PBEsol gives a nickel dopant on a cobalt site (NiCo) in Co1 In5 Sc1 [#123] (substituted fraction x = 1/4) an electronic density of states near the Fermi level (within about 0.4 eV) of 0.426 states/eV per atom.
PBEsol gives Te substituting for I (3-fold site) in EuI2 [Pbca] (1 in 16) a substitution energy of 1.15 eV.
vdW-DF3-opt2 gives Mg5 Si3 [#69] an electronic density of states near the Fermi level (within about 0.4 eV) of 0.341 states/eV per atom.
HSE06 predicts that Co2 Ir1 Ni1 [#187] has an electronic density of states near the Fermi level (within about 0.2 eV) of 0.304 states/eV per atom, a DOS spin polarization near E$_{F}$ of -23.50 % and a maximum local spin moment of 2.195 μ_B.
HSE06 gives Hf1 Nb1 Ta1 [#107] a theoretical band gap E$_{g}$ of 0.00 eV.
r2SCAN+D3(BJ) predicts that a sheet of I1 Ta1 Te4 [#2] (2 layers thick) has a CBM depth below vacuum of 4.65 eV.
PBEsol+SOC gives the (110) surface of zinc-blende AlAs [F-43m] (12.1 Å film) an ionization potential of 5.31 eV. Experimentally, AlAs (F-43m) has an ionisation energy of 6 eV.
PBEsol gives Ni1 Ti1 [#62] an electronic density of states near the Fermi level (within about 0.2 eV) of 0.947 states/eV per atom.
r2SCAN+D3(BJ) predicts that a chlorine dopant on a selenium site (ClSe) (site 4 of 5) in Mo4 Re1 S5 Se5 [#1] (substituted fraction x = 1/10) has a cell parameter a of 3.251 Å, a length of lattice vector b of 6.588 Å, a length of lattice vector c of 14.06 Å, a mean distance between the dopant and its 3 nearest neighbours of 2.480 Å and a lattice volume change on a per-atom basis of -0.126 %.
HSE06 gives a barium dopant on a strontium site (BaSr) in α-strontium cyanamide (substituted fraction x = 1/8) a cell parameter a of 12.56 Å, a length of lattice vector b of 4.017 Å, a length of lattice vector c of 5.434 Å, a mean distance between the dopant and its 6 nearest neighbours of 2.787 Å and a lattice volume change on a per-atom basis of 2.155 %.
HSE06 predicts that the (001) Nb2 Ta1 surface [#139] (9.8 Å slab) has a theoretical band gap E$_{g}$ of 0.00 eV.
HSE06 gives the (10-10) Au6 Ba2 Pd1 Si1 surface [#166] (7.6 Å slab) a workfunction of 4.05 eV.
LDA gives a neutral indium monovacancy (VIn) (site 2 of 4) in Al1 As2 In2 Sb1 [#1] (24-atom supercell, referenced to the pure elements) (remark: doubtful: it includes the strain energy of another functional's geometry) a formation enthalpy of 2.71 eV.
LDA gives a neutral scandium-on-bismuth antisite defect (ScBi) in Bi1 Cu2 Sc2 [#127] (30-atom supercell, referenced to the pure elements) (remark: doubtful: it includes the strain energy of another functional's geometry) a formation enthalpy of 0.89 eV.
optPBE-vdW predicts that the (010) Hg1 Se6 Sn5 surface [#12] (6.3 Å slab) (remark: doubtful: it includes the strain energy of another functional's geometry) has a surface energy of 0.52 J/m².
r2SCAN predicts that Cu1 Sb1 Te1 [#62] has a Voigt–Reuss–Hill shear modulus of 22.84 GPa, an E$_{VRH}$ of 59.72 GPa, a Hill-averaged Poisson ratio of 0.307, a polycrystalline longitudinal sound velocity of 3.672 km/s, a transverse sound velocity v$_{t}$ of the polycrystalline aggregate of 1.937 km/s and a θ$_{D}$^el of 211.2 K.